Simulation summary

[TASK on r2SCAN geometries] R3m-phase InGaZnO4 doped on the Ga site at Pb/(Pb + Ga) = 11.1 at.% (1.4×10²¹ Pb atoms/cm³), crystal with separate Ga and Zn layers, neutral dopants in a periodic supercell, undoped r2SCAN lattice parameters, without SOC (remark: not checked against measurements; the conduction band edge is ill-defined): energy change from undoped to doped crystal for the lowest majority-spin sublevel of the conduction band minimum = -1.423 eV, spectral weight (lowest level of the split CB edge, majority spin) = 44 %, dopant-induced energy shift of the second-lowest level arising from conduction-band-edge splitting in the majority-spin channel = 0.630 eV, share of spectral weight in the second-lowest sublevel of the split CBM, majority spin = 55 %